Simulation summary

An ordered monolayer of the thiol C10H5F17S (R-SH → RS* + H*, R = 1H,1H,2H,2H-perfluorodecyl, H* on a surface anion) on bare AlN(10-10) was studied in BEEF-vdW on rev-vdW-DF2 geometries (remark: this kind of calculation missed its lab check; at one density or more, a packing with broken molecules is lower, so the layer may not last), where its packing density with the lowest energy per molecule (out of 2.16, 2.59 and 3.24) equals 3.24 molecules/nm².